At the r²SCAN level, a Zn atom (bonded to 4 O; 2.40 Å from the defect) at interstitial H (charge -1; as a hydroxyl; nearest metals Zn at 2.2 Å, Zn at 2.4 Å, In at 2.5 Å, Zn at 2.7 Å and In at 2.7 Å) in amorphous In-Ga-Zn oxide (In:Ga:Zn = 5:1:6) (remark: not checked against measurements; a learned potential made the glass; it may ionize in a larger cell; metals trap two of the electrons, and in HSE06 such forms are almost never as stable as charge +1; without the cell's charged background, about 0.2 eV higher per unit of positive charge; with the core hole its sign may differ) shows an initial-state Zn 1s core-level binding energy shift relative to the Zn average in the defect-free film of -0.19 eV and an initial-state contribution to the Zn 1s binding energy shift, referenced to the same atom with no defect present of -0.11 eV.
According to r²SCAN, a Zn atom (bonded to 4 O; 3.73 Å from the defect) at an O vacancy (charge +2; the missing O was bonded to 2 Ga and 1 Zn; nearest metals Zn at 2.6 Å, Zn at 3.0 Å, Ga at 3.1 Å, Ga at 3.2 Å and Ga at 3.6 Å) in amorphous ternary oxide containing gallium and zinc in a mole ratio of 2 to 1 (remark: not checked against measurements; a learned potential made the glass; without the cell's charged background, about 0.2 eV higher per unit of positive charge; with the core hole its sign may differ) has an initial-state Zn 1s core-level binding energy shift relative to the Zn average in the defect-free film of 0.55 eV and an initial-state contribution to the Zn 1s binding energy shift, referenced to the same atom with no defect present of 0.16 eV.